Rb2HgO2 (space group I4/mmm), -3% biaxial strain in the (110) plane; PET-OMat-S+D3(BJ) (machine-learned potential); average κL at room temperature 1.953 W m⁻¹ K⁻¹; lattice contribution to the thermal conductivity normal to the c axis at room temperature 1.598 W m⁻¹ K⁻¹; c-axis lattice thermal conductivity at room temperature 2.662 W m⁻¹ K⁻¹; average lattice thermal conductivity of the isotopically pure crystal at room temperature 1.958 W m⁻¹ K⁻¹
2H-InCuO2; PET-MAD-S 1.6 (machine-learned potential); average κL at room temperature 18.90 W m⁻¹ K⁻¹; lattice contribution to the thermal conductivity normal to the c axis at room temperature 16.90 W m⁻¹ K⁻¹; c-axis lattice thermal conductivity at room temperature 22.89 W m⁻¹ K⁻¹; average lattice thermal conductivity of the isotopically pure crystal at room temperature 19.32 W m⁻¹ K⁻¹
hafnium(IV) nitride (space group No. 166); PET-MAD-S 1.6 (machine-learned potential); average κL at room temperature 4.004 W m⁻¹ K⁻¹; lattice contribution to the thermal conductivity normal to the c axis at room temperature 4.343 W m⁻¹ K⁻¹; c-axis lattice thermal conductivity at room temperature 3.326 W m⁻¹ K⁻¹; average lattice thermal conductivity of the isotopically pure crystal at room temperature 4.011 W m⁻¹ K⁻¹
ScAlN2 (space group No. 141), at 8 GPa; DFT (PBEsol) (remark: doubtful); average κL at room temperature 14.22 W m⁻¹ K⁻¹; lattice contribution to the thermal conductivity normal to the c axis at room temperature 13.37 W m⁻¹ K⁻¹; c-axis lattice thermal conductivity at room temperature 15.93 W m⁻¹ K⁻¹; average lattice thermal conductivity of the isotopically pure crystal at room temperature 14.23 W m⁻¹ K⁻¹
Li4MgZn3As4 (space group No. 215); PET-MAD-S 1.6 (machine-learned potential); average κL at room temperature 4.844 W m⁻¹ K⁻¹; average lattice thermal conductivity of the isotopically pure crystal at room temperature 4.963 W m⁻¹ K⁻¹
YAgSe2 (space group No. 164); PET-OMat-S+D3(BJ) (machine-learned potential) (remark: doubtful); average κL at room temperature 1.036 W m⁻¹ K⁻¹; lattice contribution to the thermal conductivity normal to the c axis at room temperature 1.145 W m⁻¹ K⁻¹; c-axis lattice thermal conductivity at room temperature 0.820 W m⁻¹ K⁻¹; average lattice thermal conductivity of the isotopically pure crystal at room temperature 1.040 W m⁻¹ K⁻¹
TiGeO4 (space group I-4m2); PET-OMAD-S (machine-learned potential); average κL at room temperature 17.34 W m⁻¹ K⁻¹; lattice contribution to the thermal conductivity normal to the c axis at room temperature 19.48 W m⁻¹ K⁻¹; c-axis lattice thermal conductivity at room temperature 13.06 W m⁻¹ K⁻¹; average lattice thermal conductivity of the isotopically pure crystal at room temperature 17.60 W m⁻¹ K⁻¹
ScAl2N3 (space group No. 36); PET-OMAD-S+D3(BJ) (machine-learned potential); average κL at room temperature 58.04 W m⁻¹ K⁻¹; average lattice thermal conductivity of the isotopically pure crystal at room temperature 58.07 W m⁻¹ K⁻¹
zirconium germanate (space group No. 88); PET-OMat-S (machine-learned potential); average κL at room temperature 9.863 W m⁻¹ K⁻¹; lattice contribution to the thermal conductivity normal to the c axis at room temperature 11.80 W m⁻¹ K⁻¹; c-axis lattice thermal conductivity at room temperature 5.987 W m⁻¹ K⁻¹; average lattice thermal conductivity of the isotopically pure crystal at room temperature 10.04 W m⁻¹ K⁻¹
Al5AsSb4 (space group No. 160), biaxially strained by -0.8% in the (0001) plane; PET-MAD-S 1.6 (machine-learned potential); average κL at room temperature 30.48 W m⁻¹ K⁻¹; lattice contribution to the thermal conductivity normal to the c axis at room temperature 33.48 W m⁻¹ K⁻¹; average lattice thermal conductivity of the isotopically pure crystal at room temperature 31.03 W m⁻¹ K⁻¹
Al3InSb4 (space group No. 215); PET-MAD-S 1.6+D3(BJ) (machine-learned potential); average κL at room temperature 15.83 W m⁻¹ K⁻¹; average lattice thermal conductivity of the isotopically pure crystal at room temperature 15.96 W m⁻¹ K⁻¹
TiSi2C3 (space group No. 186), uniaxially strained by +2% along [0001]; PET-MAD-S 1.6 (machine-learned potential); average κL at room temperature 148.9 W m⁻¹ K⁻¹; lattice contribution to the thermal conductivity normal to the c axis at room temperature 183.6 W m⁻¹ K⁻¹; c-axis lattice thermal conductivity at room temperature 79.55 W m⁻¹ K⁻¹; average lattice thermal conductivity of the isotopically pure crystal at room temperature 168.8 W m⁻¹ K⁻¹
AgGa3P2Se2 (space group P-4m2); DFT (r2SCAN) (remark: doubtful); average κL at room temperature 2.301 W m⁻¹ K⁻¹; lattice contribution to the thermal conductivity normal to the c axis at room temperature 2.994 W m⁻¹ K⁻¹; c-axis lattice thermal conductivity at room temperature 0.916 W m⁻¹ K⁻¹; average lattice thermal conductivity of the isotopically pure crystal at room temperature 2.327 W m⁻¹ K⁻¹
SnPbSi2O8 (space group No. 35); DFT (r2SCAN) (remark: doubtful: two programs disagree under PBEsol); average κL at room temperature 7.748 W m⁻¹ K⁻¹; average lattice thermal conductivity of the isotopically pure crystal at room temperature 7.800 W m⁻¹ K⁻¹
monoclinic hafnium oxide, at 6 GPa; PET-MAD-S 1.6 (machine-learned potential); average κL at room temperature 14.88 W m⁻¹ K⁻¹; average lattice thermal conductivity of the isotopically pure crystal at room temperature 14.95 W m⁻¹ K⁻¹ [observed: HfO2 (monoclinic, P21/c) at ambient pressure: thermal conductivity 1.14 W/(m K)]
gallium monoxide (space group No. 71); PET-OMat-S (machine-learned potential); average κL at room temperature 10.12 W m⁻¹ K⁻¹; average lattice thermal conductivity of the isotopically pure crystal at room temperature 10.17 W m⁻¹ K⁻¹
hollandite TiO2 (space group I4/m); DFT (r2SCAN) (remark: doubtful: two programs disagree under PBEsol); average κL at room temperature 5.693 W m⁻¹ K⁻¹; lattice contribution to the thermal conductivity normal to the c axis at room temperature 4.017 W m⁻¹ K⁻¹; c-axis lattice thermal conductivity at room temperature 9.044 W m⁻¹ K⁻¹; average lattice thermal conductivity of the isotopically pure crystal at room temperature 5.705 W m⁻¹ K⁻¹ [observed: TiO2 (phase not stated): thermal conductivity 9 W/(m K) (approximate value); TiO2 (rutile, P42/mnm): thermal conductivity 8.8 W/(m K) (single crystal, in the basal plane, 313 K), thermal conductivity 0.12 W/(cm K), or 12 W/(m K) (along c, 288 K)]
InAl4N5 (space group No. 166), at 8 GPa; PET-MAD-S 1.6+D3(BJ) (machine-learned potential); average κL at room temperature 20.60 W m⁻¹ K⁻¹; lattice contribution to the thermal conductivity normal to the c axis at room temperature 23.47 W m⁻¹ K⁻¹; c-axis lattice thermal conductivity at room temperature 14.87 W m⁻¹ K⁻¹; average lattice thermal conductivity of the isotopically pure crystal at room temperature 20.62 W m⁻¹ K⁻¹
MgCd2Te3 (space group No. 156); PET-OMAD-S (machine-learned potential); average κL at room temperature 4.889 W m⁻¹ K⁻¹; lattice contribution to the thermal conductivity normal to the c axis at room temperature 5.201 W m⁻¹ K⁻¹; c-axis lattice thermal conductivity at room temperature 4.266 W m⁻¹ K⁻¹; average lattice thermal conductivity of the isotopically pure crystal at room temperature 4.981 W m⁻¹ K⁻¹
zirconia (space group No. 137); PET-MAD-S 1.6 (machine-learned potential); average κL at room temperature 4.826 W m⁻¹ K⁻¹; lattice contribution to the thermal conductivity normal to the c axis at room temperature 5.274 W m⁻¹ K⁻¹; c-axis lattice thermal conductivity at room temperature 3.932 W m⁻¹ K⁻¹; average lattice thermal conductivity of the isotopically pure crystal at room temperature 4.841 W m⁻¹ K⁻¹ [observed: thermal conductivity 2.3 W/(m K) (TZP ceramic), thermal conductivity 3 W/(m K) (tetragonal, ceramic, yttria-stabilised (Y-TZP))]
SnSi3 (space group P-3m1), +3% uniaxial strain along [0001]; PET-OMAD-S (machine-learned potential); average κL at room temperature 33.24 W m⁻¹ K⁻¹; lattice contribution to the thermal conductivity normal to the c axis at room temperature 39.06 W m⁻¹ K⁻¹; c-axis lattice thermal conductivity at room temperature 21.60 W m⁻¹ K⁻¹; average lattice thermal conductivity of the isotopically pure crystal at room temperature 36.77 W m⁻¹ K⁻¹
Li2PbS3 (space group No. 44); DFT (r2SCAN); average κL at room temperature 6.976 W m⁻¹ K⁻¹; average lattice thermal conductivity of the isotopically pure crystal at room temperature 7.070 W m⁻¹ K⁻¹
GaAl3N4 (space group Amm2); DFT (r2SCAN); average κL at room temperature 133.6 W m⁻¹ K⁻¹; average lattice thermal conductivity of the isotopically pure crystal at room temperature 139.9 W m⁻¹ K⁻¹
MgZn2S3 (space group No. 31); PET-MAD-S 1.6 (machine-learned potential); average κL at room temperature 15.72 W m⁻¹ K⁻¹; average lattice thermal conductivity of the isotopically pure crystal at room temperature 16.45 W m⁻¹ K⁻¹